First-principles data

According to r²SCAN, Sm3MnGaS7 (P63) has a root mean square atomic displacement (S, ∥ c, 298 K) of 0.090 Å and a u$_{rms}$,⊥c(S, 298 K) of 0.090 Å.
According to r²SCAN, orthorhombic AlY$_{3}$O$_{6}$ (Cmc2$_{1}$, No. 36) has a root-mean-square displacement of yttrium atoms along a at 298 K of 0.064 Å, an rms displacement of Y along the b axis at 298 K of 0.066 Å, a root mean square atomic displacement (Y, ∥ c, 298 K) of 0.063 Å, a root-mean-square displacement of aluminum atoms along a at 298 K of 0.070 Å, an rms displacement of Al along the b axis at 298 K of 0.064 Å and a root mean square atomic displacement (Al, ∥ c, 298 K) of 0.058 Å.